Computed values

| formula | case | functional | remark | result |
|---|---|---|---|---|
| bare (111)-oriented platinum surface | C atom (in C11H10Co2O5; bonded to 2 C and 2 Co) of the adsorbed product of the step CCTBA → CO* + C11H10Co2O5* (CCTBA dissociates at its Co-C bond), adsorption density 0.94 nm⁻² | r2SCAN+rVV10 | the program warned about the relaxation's electronic state; the product may have lower forms | shortest C–C bond 1.37 angstrom; maximum C–C bond length 1.52 angstrom; distance from C to its nearest bonded Co neighbour 1.92 angstrom; longest C–Co bond length 2.08 angstrom; z − z(top heavy atom of the adsorbate-free surface) 3.2 angstrom |
| bare (111)-oriented aluminum surface | C atom (in C8H13Pt; bonded to 3 C and Pt) of the adsorbed product of the step Pt(MeCp)Me3 → Pt(MeCp)Me2* + Me*, adsorption density 0.91 nm⁻² | r2SCAN+rVV10 | the product may have lower forms | shortest C–C bond 1.42 angstrom; maximum C–C bond length 1.49 angstrom; carbon–platinum bond length 2.38 angstrom; z − z(top heavy atom of the adsorbate-free surface) 4.5 angstrom |